Simulation summary

Formula & Space group & Case & Method & Result \\
\hline
RhNiCuAl$_{3}$ & Amm2, no. 38 & - & GGA-PBEsol & average volume per atom 13.0 Å3/atom \\
CuGeP$_{2}$ & I-42d, no. 122 & under biaxial strain of +2% in the (001) plane, other dimensions fixed & HSE & calculated band gap 0.00 eV \\
PbCdSe2 & R3m & - & B1WC & calculated minimum vertical band gap 2.013 eV \\
WNi$_{3}$Zn$_{2}$ & P4/mmm, no. 123 & - & AM05 & ΔH$_{f}$ -0.18 eV atom⁻¹ \\
MgYAu$_{2}$Ga$_{2}$ & P-3m1, no. 164 & - & r²SCAN & ΔH$_{f}$ -0.69 eV atom⁻¹ \\
CaInO2I & C2/m & - & DFT-LDA & bulk modulus B 63 GPa \\
TaTi2Co9 & P-3m1 & - & MACE-MPA-0 (machine-learned potential) & bulk modulus B 203 GPa \\
TlCdInBr$_{6}$ & P312, no. 149 & - & GGA-PBEsol & ΔH$_{f}$ -0.97 eV atom⁻¹ \\